First-principles data

Formula & Symmetry & Case & Theory & Remark & Result \\
\hline
hydroxylated (101) face of α-cristobalite SiO$_{2}$ with 4.9 OH nm⁻² present as single silanols & - & band of the Si-O stretch of OH bonded to Hf and Si (one mode per cell) at the reacting site after the step Hf-O-H* + SiH(NMe2)3 → Hf-O-SiH(NMe2)2* + HNMe2 (earlier: HfCl4 binds at O-H and loses Cl as HCl, then H2O replaces the grafted group's Cl with OH, releasing HCl (three times)), cell area 1.6 nm² & rev-vdW-DF2 & such values missed their lab check in r2SCAN+rVV10; the product may have lower forms & harmonic vibrational frequency 816 cm^-1 \\
fully passivated Si(100)-2×1 with one OH on each dimer atom along one side of the row and one H on each along the other & - & band of the bend of OH bonded to Si (the higher in wavenumber of 2 such; one mode per cell) at the reacting site before the step O-H* + O-MoO2Cl* → (O)2MoO2* + HCl (earlier: MoO2Cl2 binds at O-H and loses Cl as HCl), cell area 1.2 nm² & rev-vdW-DF2 & - & harmonic vibrational frequency 965 cm^-1 \\
hexagonal La$_{2}$O$_{3}$ & #164 & Va$_\text{La}$-Al$_\text{La}$ pair, charge -3, C1 but nearly Cs symmetry, local vibrational mode: the 2nd highest of 4 & PBEsol at r2SCAN's lattice & its lab check passed, but had no case like this & harmonic frequency 637 cm^-1 \\
clean Ru(0001) surface & - & band of the Si-C stretch of CH3 bonded to Si (one mode per cell) at the reacting site before the step Cl* + SiMe3* → SiMe3Cl (earlier: SiMe3Cl dissociates at its bond to Cl), cell area 1.0 nm² & DFT (PBEsol) & such values missed their lab check in r2SCAN+rVV10 & harmonic vibrational frequency 656 cm^-1 \\
fluorinated β-Ga2O3(010), with 2.9 terminal F and 8.7 bridging F per nm² & - & band of the antisymmetric Ga-F stretch of F bonded to two Ga (4 modes per cell), 1.4 nm² cell & r2SCAN+rVV10 & such values missed their lab check in r2SCAN+rVV10; noisy force constants & harmonic band position averaged over modes with intensities as weights 549 cm^-1 \\
(0001) face of beta-Si$_{3}$N$_{4}$ carrying 6.0 NH$_{2}$ sites and 6.0 NH sites per nm² & - & band of the rock of NH2 bonded to Si (3 modes per cell) at the reacting site before the step N-H* + Ru(EtCp)(dmpd) → N-Ru(EtCp)* + Hdmpd (dmpd = 2,4-dimethylpentadienyl), cell area 1.5 nm² & r2SCAN+rVV10 & such values missed their lab check in r2SCAN+rVV10 & harmonic band position averaged over modes with intensities as weights 876 cm^-1; ω$_{harm}$ (D in place of H) 697 cm^-1 \\
zinc-blende CdTe & F-43m & vacancy of Te next to interstitial H, charge -1, C2v symmetry, local vibrational mode: the 2nd highest of 3, a bend or wag of H across its bonds to Cd and Cd & DFT (r2SCAN) & the cell may be too small & harmonic frequency 573 cm^-1; vibrational wavenumber in the harmonic approximation using a cell with 64 sites and a single k point 563 cm^-1; harmonic wavenumber with deuterium substituted for the hydrogen atom of the defect 407 cm^-1 \\
hydroxylated m-HfO$_{2}$($\bar{1}$11) surface (OH coverage: 2.3 nm⁻² terminal, 2.3 nm⁻² bridging) & - & band of the torsion of OH bonded to Hf (mixed with the bend of OH bonded to Hf; motion of the slab's own bonds; one mode per cell) at the reacting site after the step O-H* + O-Hf(OH)3* → (O)2Hf(OH)2* + H2O (earlier: HfCl4 binds at O-H and loses Cl as HCl, then H2O replaces the grafted group's Cl with OH, releasing HCl (three times)), cell area 1.3 nm² & r2SCAN+rVV10 & such values missed their lab check in r2SCAN+rVV10; the product may have lower forms; less sure, as it couples to atoms that were held & harmonic vibrational frequency 305 cm^-1 \\
hexagonal GaN & - & Be$_\text{i}$-Al$_\text{Ga}$ pair, charge +2, Cs symmetry, local vibrational mode: the highest of 10 found about its light atoms & HSE06 at r2SCAN's lattice & further local modes may be missing & harmonic frequency 868 cm^-1 \\
TiN(111) terminated by a full monolayer of NH on the next-layer N sites & - & band of the N-H stretch of hydrogen-bonded NH bonded to three Ti (2 modes per cell) at the reacting site after the step N-H* + MoO2Cl2 → N-MoO2Cl* + HCl, cell area 0.9 nm² & rev-vdW-DF2 & such values missed their lab check in r2SCAN+rVV10; an idealized termination; the product may have lower forms & harmonic band position averaged over modes with intensities as weights 3342 cm^-1 \\
clean Mo(110) surface & - & gain peak (mostly the C-O stretch of CO bonded to W; the higher in wavenumber of 2 such) in the infrared difference spectrum (after less before, reacting groups only, field normal to the surface, 20 cm-1 line width) of the step W(CO)6 → W(CO)5* + CO*, cell area 1.1 nm² & r2SCAN+rVV10 & such values missed their lab check in r2SCAN+rVV10; the product may have lower forms & harmonic vibrational frequency 2093 cm^-1 \\
α-Al$_{2}$O$_{3}$ & - & N$_\text{O}$-Mg$_\text{Al}$ pair, charge +1, C1 symmetry, local vibrational mode: the only one, mainly a stretch of O-N & RPBE at r2SCAN's lattice & its lab check passed, but had no case like this; may lie within the host's longitudinal optical band & harmonic frequency 866 cm^-1 \\